Calculated properties

a shorted capacitor of polar (Pca21) Hf0.5Zr0.5O2 (111) between Pt(111) electrodes, 6 cation planes thick, ordered alloy, fcc Pt strained to fit the film, abrupt single-domain model, polarization counted from cubic fluorite, with 1/2 N added for each outermost cation at its top interface, polarized toward the top interface, at the interface that the polarization points toward; r2SCAN+rVV10 (remark: not checked against measurements; an electrode reconstructed); surface density of contacts between the film's N and the electrode's Pt 4.4 per nm²; smallest interatomic separation between film-side N and electrode-side Pt 1.99 angstrom; mean interfacial bond length between film N and electrode Pt 1.99 angstrom; surface density of contacts between the film's O and the electrode's Pt 2.2 per nm²; smallest interatomic separation between film-side O and electrode-side Pt 2.38 angstrom; mean interfacial bond length between film O and electrode Pt 2.38 angstrom